DFT results

Mo₃MgS₄ (P1, triclinic); r²SCAN; bulk elastic modulus 81 GPa
Ga₈Pt₃Tm₃ (Immm, orthorhombic); r²SCAN; volume 18 Å³/atom
La₃BC₂O (Cmcm, orthorhombic), (100) surface plane; r²SCAN; surface energy γ 0.8 J/m^2
WCo₂N₃ (Cmc2₁, orthorhombic); r²SCAN; volume 11 Å³/atom